tetragonal CoBiO3 by r2SCAN meta-GGA => largest atom-resolved magnetic moment 2.62 μ_B, spontaneous magnetization 0.00 T, ferromagnetic stabilization energy relative to the lowest competing magnetic order -188 meV per magnetic atom [experiment: ordered moment 3.24 μB (tetragonal perovskite, for Co, 5 K, neutron powder diffraction)]